Calculated properties

LAK on r2SCAN geometries predicts that an O atom (bonded to 2 In and 2 Zn at 1.99 to 2.25 Å) in low-density non-crystalline InGaZnO4 (mass density 5.24 g/cm³) (non-defective cell, melt-quench realization 5) (remark: such values missed their lab check; a learned potential made the glass) has a ¹⁷O C_Q of -1.83 MHz.